Crystal	Space group	System	Functional	Result	observed
AlB₇As₈	Pmm2	-	r²SCAN+D3(BJ)	density 3.798 g/cm³; mean distance to the nearest neighbour 1.964 Å; lattice constant a 3.423 Å; lattice constant b 7.443 Å; lattice constant c 12.05 Å; mean distance from the As site to its first shell of neighbours 1.962 Å	-
tin nitride	I4̄3d	-	PBEsol	density 6.688 g/cm³; mean distance to the nearest neighbour 2.058 Å; lattice constant a 7.425 Å; mean distance from the Sn site to its 4 nearest neighbours 2.058 Å	Sn3N4 (γ, spinel, Fd-3m): density 7.42 g/cm³
NiPdCo	P3m1	-	PBEsol	density 10.33 g/cm³; mean distance to the nearest neighbour 2.470 Å; lattice constant a 2.590 Å; lattice constant c 6.202 Å; mean distance from the Pd site to its 12 nearest neighbours 2.607 Å	-
tin monoxide	Pmn2₁	-	rVV10	density 5.677 g/cm³; mean distance to the nearest neighbour 2.167 Å; lattice constant a 3.409 Å; lattice constant b 5.886 Å; lattice constant c 3.927 Å; shortest distance from Sn to another atom 2.167 Å	SnO (P4/nmm): density 6.45 g/cm³ (given as specific gravity)
zinc-blende SiGe	-	-	PBE	density 3.817 g/cm³; mean distance to the nearest neighbour 2.423 Å; lattice constant a 5.596 Å; shortest distance from Si to another atom 2.423 Å	-
NbYSe₂Te₂	P6̄m2	-	PBE+D3(BJ)	density 6.306 g/cm³; mean distance to the nearest neighbour 2.811 Å; lattice constant a 3.855 Å; lattice constant c 12.17 Å; mean distance from the Nb site to its 6 nearest neighbours 2.823 Å	-
A15 trivanadium silicide	-	-	PBE	density 5.743 g/cm³; mean distance to the nearest neighbour 2.426 Å; lattice constant a 4.712 Å; mean distance from the Si site to its 12 nearest neighbours 2.634 Å	density 5.7 g/cm³ (A15), a = 4.725 Å (Cr3Si type, alloy containing 0.29 at.% B)
PdCo2Ni	Pmm2	-	PBE	density 9.636 g/cm³; mean distance to the nearest neighbour 2.517 Å; lattice constant a 2.616 Å; lattice constant b 4.179 Å; lattice constant c 4.460 Å; mean distance from the Pd site to its 12 nearest neighbours 2.596 Å	-
TiTeO₄	Cmmm	-	PBE	density 5.288 g/cm³; mean distance to the nearest neighbour 2.022 Å; lattice constant a 6.874 Å; lattice constant b 6.880 Å; lattice constant c 3.180 Å; mean distance from the Ti site to its 6 nearest neighbours 2.008 Å	-
In₃Ga₃N₄As₂	Cm	-	PBE	density 6.001 g/cm³; mean distance to the nearest neighbour 2.105 Å; lattice constant a 19.17 Å; lattice constant b 3.656 Å; lattice constant c 5.995 Å; β of the conventional cell 90.37 °	-
HfZrPb₂O₆	Pm	-	PBEsol	density 9.079 g/cm³; mean distance to the nearest neighbour 2.096 Å; lattice constant a 4.167 Å; lattice constant b 4.107 Å; lattice constant c 8.340 Å; β of the conventional cell 91.15 °	-
rock-salt sodium fluoride	-	+2% strain applied along the [110] axis	PBE	density 2.667 g/cm³; mean distance to the nearest neighbour 2.339 Å; shortest distance from Na to its first shell of neighbours 2.339 Å; longest distance from Na to its first shell of neighbours 2.364 Å; mean transverse strain -0.482 %	unstrained NaF (villiaumite, Fm-3m): density 2.8 g/cm³ (mineral specific gravity)